fcc Ni, Al on a lattice site, 1 in 27
functional: GGA-PBEsol
lattice constant a: 3.471 Å
mean distance from the doped site to its 12 nearest neighbours: 2.462 Å
change in volume per atom: 0.649 %

ordered Cd$_{0.5}$Zn$_{0.5}$S (R3m), Cu substitutional on Zn, 1 in 7
functional: GGA-PBEsol
lattice constant a: 3.934 Å
lattice constant c: 19.48 Å
mean distance from the doped site to its 4 nearest neighbours: 2.310 Å
change in volume per atom: -0.919 %

zincblende SnC (F$\bar{4}$3m)
functional: r²SCAN
lattice constant a: 5.051 Å

Cs$_{2}$ZrBr$_{3}$I$_{3}$ (R3m)
functional: r²SCAN
lattice constant a: 8.164 Å
lattice constant c: 19.66 Å

L12 Ni$_{3}$Fe
functional: GGA-PBE
lattice constant a: 3.541 Å
observed: a = 3.552 Å (ordered Cu3Au type)

ordered In$_{0.375}$Al$_{0.625}$N (P3m1)
functional: GGA-PBEsol
lattice constant a: 3.260 Å
lattice constant c: 21.33 Å

WMo3S4Te4 (P3m1), Se substituting for S (site 3 of 4), 1 in 16
functional: r2SCAN+rVV10
lattice constant a: 3.343 Å
lattice constant c: 26.84 Å
mean distance from the doped site to its 3 nearest neighbours: 2.559 Å
change in volume per atom: 0.435 %

ScAl5N6 (C2/m)
functional: r²SCAN
lattice constant a: 5.055 Å
lattice constant b: 8.771 Å
lattice constant c: 5.051 Å
density: 4.148 g/cm³
mean distance to the nearest neighbour: 2.001 Å
β of the conventional cell: 109.4 °

PbCdS$_{2}$ (Pmn2$_{1}$)
functional: GGA-PBEsol
lattice constant a: 3.874 Å
lattice constant b: 7.093 Å
lattice constant c: 6.877 Å
density: 6.744 g/cm³
mean distance to the nearest neighbour: 2.693 Å
shortest distance between two atoms: 2.636 Å

W$_{3}$Mo$_{2}$Ge$_{4}$Si$_{6}$ (I4mm), As substitutional on Ge (site 1 of 4), 25% As
functional: GGA-PBE
lattice constant a: 3.272 Å
lattice constant c: 40.51 Å
mean distance from the doped site to its 10 nearest neighbours: 2.762 Å
change in volume per atom: 0.662 %

TiSi (Cmmm)
functional: GGA-PBE
lattice constant a: 3.641 Å
lattice constant b: 4.220 Å
lattice constant c: 3.802 Å
density: 4.318 g/cm³
mean distance to the nearest neighbour: 2.632 Å
shortest distance between two atoms: 2.632 Å
observed: TiSi (FeB type, Pnma): density = 4.34 g/cm³

ordered Mg$_{0.75}$Zn$_{0.25}$O (Cmmm), Al substitutional on Mg (site 1 of 2), 1 in 18
functional: GGA-PBEsol
lattice constant a: 5.991 Å
lattice constant b: 8.487 Å
lattice constant c: 3.001 Å
mean distance from the doped site to its 6 nearest neighbours: 1.982 Å
change in volume per atom: 0.987 %

YTaO$_{4}$ (P2$_{1}$)
functional: GGA-PBEsol
lattice constant a: 5.134 Å
lattice constant b: 5.180 Å
lattice constant c: 5.337 Å
β of the conventional cell: 97.61 °

AlB$_{3}$P$_{2}$As$_{2}$ (R3m), Se substitutional on As (3-fold site), 1 in 8
functional: LDA
lattice constant a: 3.408 Å
lattice constant c: 34.27 Å
mean distance from the doped site to its 3 nearest neighbours: 2.158 Å
change in volume per atom: 0.284 %

ordered Hf$_{0.25}$Ti$_{0.75}$N (P4/mmm), C substitutional on N (next to 6 Ti), 25% C
functional: GGA-PBE
lattice constant a: 3.085 Å
lattice constant c: 8.734 Å
mean distance from the doped site to its 6 nearest neighbours: 2.135 Å
change in volume per atom: 1.551 %

Cd$_{2}$ZnS$_{3}$ (I$\bar{4}$m2)
functional: GGA-PBE
lattice constant a: 4.052 Å
lattice constant c: 17.43 Å
density: 4.485 g/cm³
mean distance to the nearest neighbour: 2.468 Å
shortest distance between two atoms: 2.389 Å

24R-SiC (R3m), N substituting for C (site 7 of 8), 4.17% N
functional: GGA-PBEsol
lattice constant a: 3.077 Å
lattice constant c: 60.31 Å
mean distance from the doped site to its 4 nearest neighbours: 1.901 Å
change in volume per atom: -0.501 %

HfSi$_{2}$N$_{4}$ (Cc), C substitutional on N (site 1 of 4), 1 in 16
functional: GGA-PBE
lattice constant a: 6.291 Å
lattice constant b: 9.771 Å
lattice constant c: 5.681 Å
mean distance from the doped site to its 2 nearest neighbours: 1.859 Å
change in volume per atom: 1.236 %

ThAu (Cmcm)
functional: r²SCAN
lattice constant a: 3.851 Å
lattice constant b: 11.81 Å
lattice constant c: 4.585 Å

half-Heusler ScAuSn (F-43m)
functional: GGA-PBE
lattice constant a: 6.506 Å
density: 8.696 g/cm³
mean distance to the nearest neighbour: 2.817 Å
shortest distance between two atoms: 2.817 Å
observed: a = 6.419 Å (MgAgAs type)

TaN (P$\bar{6}$2m)
functional: GGA-PBE
lattice constant a: 5.226 Å
lattice constant c: 2.922 Å
density: 14.05 g/cm³
mean distance to the nearest neighbour: 2.093 Å
shortest distance between two atoms: 2.052 Å
observed: a = 5.191, c = 2.906 Å (ε, hexagonal), density = 13800 kg/m³ (ε, hexagonal)

SiPCl (P1)
functional: PBE+D3(BJ)
lattice constant a: 5.406 Å
lattice constant b: 5.412 Å
lattice constant c: 6.174 Å

TiPtSi$_{2}$ (Pmn2$_{1}$)
functional: GGA-PBE
lattice constant a: 3.568 Å
lattice constant b: 5.519 Å
lattice constant c: 6.309 Å

Ge$_{4}$S$_{2}$SeTe (Pm), Ga substitutional on Ge (next to 2 S and 1 Se), 6.25% Ga
functional: r2SCAN+rVV10
lattice constant a: 4.509 Å
lattice constant b: 3.778 Å
lattice constant c: 10.98 Å
mean distance from the doped site to its 3 nearest neighbours: 2.687 Å
change in volume per atom: -1.254 %